| crystal | symmetry | system | theory | work function [eV] |
|---|---|---|---|---|
| Be<sub>3</sub>Ni<sub>2</sub>Zr(021) slab | Cmmm | non-spin-polarized | r2SCAN | 4.5 |
| Zr<sub>3</sub>P(101) slab | P4<sub>2</sub>/n | - | r2SCAN | 3.5 |